optB88-vdW//rev-vdW-DF2 run on elementary step SiCl2I* + * → SiClI* + Cl* on Mo5Si3(110) with Si termination (remark: the same calculation in rev-vdW-DF2 missed its lab check; further bonds break past the saddle) finished: activation barrier relative to the adsorbed reactant = 0.15 eV
RPBE//rev-vdW-DF2 run on the reaction Rh(MeCp)(chd)* → Rh(cyclo[CH2CHCHCHCHCH])(MeCp)* + H* on Rh(111) precovered with 7.6 O per nm², 1.57 nm² cell, chd: 1,3-cyclohexadiene (remark: includes a transfer of charge that depends on the cell, and is probably overstated; the layer has a lower arrangement that the search missed; the layer rearranges into a higher form than its reference, and a lower one may exist; the search may have missed a lower arrangement of the layer) finished: activation barrier relative to the adsorbed reactant = 0.88 eV
r²SCAN+rVV10//rev-vdW-DF2 run on I elimination from adsorbed cyclo[C(CH2CH3)(SiI)CHCHCHCH] to cyclo[C(CH2CH3)(Si)CHCHCHCH]* and I* on the NiSi(010) surface terminated by both Ni and Si (axes b < a < c) (remark: the same calculation in rev-vdW-DF2 missed its lab check; the saddle has no imaginary mode on a rigid slab) finished: activation barrier relative to the adsorbed reactant = 0.00 eV
RPBE//rev-vdW-DF2 run on dissociation of adsorbed SiH2Cl2 into SiH2Cl* and Cl* on Ni-terminated δ-Ni2Si(100) (lattice parameters b < a < c) bearing 13.4 Si atoms per nm², 1.05 nm² surface supercell (remark: the surface itself rearranges; the reactant is unbound in this method, so this means little) finished: activation barrier relative to the adsorbed reactant = 0.44 eV
RPBE//rev-vdW-DF2 run on dissociation of Al(acac)Cl* into Al(acac)* and Cl* on Al/Ru-terminated RuAl(110), acac: acetylacetonate (remark: the top lies below the separated reactants or products) finished: activation barrier relative to the adsorbed reactant = -0.52 eV
rev-vdW-DF2 run on the reaction NH3* → NH2* + H* on Ru(0001) precovered with 1.9 Me-amd per nm², 1.59 nm² cell, Me-amd: N,N'-dimethylacetamidinate (remark: this method missed its lab check on clean surfaces' barriers) finished: activation barrier relative to the adsorbed reactant = 1.24 eV, reverse barrier referenced to the products adsorbed separately = 1.35 eV
rev-vdW-DF2 run on the reaction Al(Cp)* → Al* + (Cp)* on Al-terminated D023-ZrAl3(110) (remark: this method missed its lab check) finished: activation barrier relative to the adsorbed reactant = 0.61 eV, apparent activation energy relative to the gas-phase reactant = -1.18 eV
optB88-vdW//rev-vdW-DF2 run on SiH2Cl2* dissociation into SiHCl2* and H* on Si-terminated Mo3Si(110) with 8.9 preadsorbed Cl atoms per nm², 1.35 nm² surface supercell (remark: the same calculation in rev-vdW-DF2 missed its lab check on clean surfaces' barriers; it may split as it lands; the barrier may be too low, as DFT didn't follow the whole path) finished: activation barrier relative to the adsorbed reactant = 2.04 eV
RPBE//rev-vdW-DF2 run on surface reaction SiH3CH3* → SiH2CH3* + H* on the (110) face of CsCl-type RuSi with mixed Ru–Si termination and 2.1 preadsorbed C(CH2)3 per nm², 0.97 nm² cell, tmm: trimethylenemethane (remark: it may split as it lands) finished: activation barrier relative to the adsorbed reactant = 0.61 eV
optB88-vdW//rev-vdW-DF2 run on reaction AlH2(Cp)* → AlH(Cp)* + H* on Al/Cu-terminated θ-CuAl2(101) (remark: the same calculation in rev-vdW-DF2 missed its lab check; an earlier saddle may be higher) finished: activation barrier relative to the adsorbed reactant = 0.13 eV, apparent activation energy relative to the gas-phase reactant = -1.40 eV
rev-vdW-DF2 run on CH3OH* → CH2OH* + H* on Mo(321) precovered with 7.2 Cl/nm², 1.11 nm² surface supercell (remark: this method missed its lab check on clean surfaces' barriers) finished: activation barrier relative to the adsorbed reactant = 1.31 eV, reverse barrier referenced to the products adsorbed separately = 1.25 eV, apparent activation energy relative to the gas-phase reactant = 0.34 eV, transition-state destabilization relative to the clean surface, both energies referenced to the gas (positive = less stable) = 0.72 eV
optB88-vdW//rev-vdW-DF2 run on the reaction CCHCHCC* → CHCHC* + C2* on Si/Ti-terminated Ti5Si3(0001) (remark: the same calculation in rev-vdW-DF2 missed its lab check; the program warned about an electronic state) finished: activation barrier relative to the adsorbed reactant = 1.05 eV